Calculated properties

With r2SCAN meta-GGA, we obtain for CoZn in No. 20 a magnetic moment per atom of 0.84 μ_B/atom. With r2SCAN meta-GGA, we obtain for As4TeO13 in No. 74 a magnetic moment per atom of 0.00 μ_B/atom. With r2SCAN+U, we obtain for Co2GaF7 in No. 14 a magnetic moment per atom of 0.00 μ_B/atom. Calculations on Mn2Ag in No. 139 with r2SCAN meta-GGA yield a magnetic moment per atom of 0.00 μ_B/atom.